The reaction O-[C3H9Si]* + Mo(NMe2)4 → O-Mo(NMe2)3* + [C3H9Si]NMe2 (Mo(NMe2)4 = tetrakis(dimethylamido)molybdenum) at a full inhibitor layer of (dimethylamino)trimethylsilane (bound by SiMe3(NMe2) + H* → SiC3H9* + C2H7N; 2.8 per nm²), less one molecule per cell, on amorphous SiO2 with 4.1 OH per nm² (1.45 nm² cell) was studied in optB88-vdW//r2SCAN+rVV10 (remark: not checked against measurements; from a constrained structure, not a true saddle; one patch of a glass that a learned potential made; the slab has a lower form), where its TS energy relative to separated reactants equals 1.49 eV and its barrier height measured from the adsorbed state equals 2.45 eV.